At the r²SCAN level, TaMo5HTe8 (P31, trigonal) shows a formation energy of -0.3 eV per atom.